Simulation summary

Ge–S bond oxidation in GeH2(OH)-SGeH3 (GeS2 cluster model) by aqueous H2O2 (3 more waters included explicitly, 1 mol dm⁻³ etchant, oxidation proceeds stepwise) was studied in ωB97M-V/SMD//B3LYP-D4 (remark: this method missed its lab check), where its Gibbs free energy of the reactant complex relative to the separated reactants at 25 °C equals 25.9 kJ/mol, its Gibbs energy of the first intermediate relative to the separated reactants (with the bond whole after the oxidant has split, 25 °C) equals -65.5 kJ/mol, its relative Gibbs energy of TS2 (2 H transfers, 25 °C, separated reactants = 0) equals -63.9 kJ/mol, its Gibbs energy of the second intermediate relative to the separated reactants (with the bond whole after the oxidant has split, 25 °C) equals -104.6 kJ/mol, its Gibbs energy of the third intermediate relative to the separated reactants (adduct after the oxidant has split, 25 °C) equals -96.1 kJ/mol and its G_rel of TS4 (Ge-S scission, H transfer, T = 25 °C, isolated reactants as zero) equals -86.1 kJ/mol.
the gas-phase electron-impact dissociative ionization Au(CO) + e⁻ → Au⁺ + CO + 2e⁻ was studied in CCSD(T)//ωB97X-D3(BJ) (remark: not checked against measurements), where its thermochemical reaction threshold ΔE(0 K) equals 9.70 eV.
interstitial oxygen in amorphous InGaZnO4 quenched at 270 K/ps (at a site where it rests at charge 0 as a peroxide ion, with O bonded to Zn at 2.00 Å, In at 2.09 Å, and O bonded to In at 2.12 Å, Zn at 2.27 Å, Zn at 2.32 Å, Fermi level at the conduction band minimum, against ½O2) was studied in HISS (remark: a learned potential made the glass; not checked against measurements, and a related check on crystals missed; one site in one model; includes a lasting rearrangement of the glass), where its defect formation energy E^f[X^q] for q = -2 equals -2.18 eV.
the aqueous cleavage of the Si-N bond of Si(NH2)2F-NHSiH3 (a cluster model of silicon nitride) by F⁻ (2 further explicit waters, etchant at 1 mol/L, associative path) was studied in ωB97M-V/SMD//B3LYP-D4 (remark: this method missed its lab check; ωB97M-V's Si-N barriers are far below those from measured etch rates), where its ΔE‡_elec(gas) contribution to ΔG‡ (25 °C) equals 103.3 kJ/mol, its continuum solvation contribution to the Gibbs energy of activation at 25 °C equals -26.0 kJ/mol, its zero-point component ΔE_ZPE of the Gibbs activation energy at 25 °C equals -3.9 kJ/mol, its ΔH‡_thermal (25 °C, excl. ZPE) equals -0.5 kJ/mol and its activation entropy term −TΔS‡ at 25 °C equals 0.8 kJ/mol.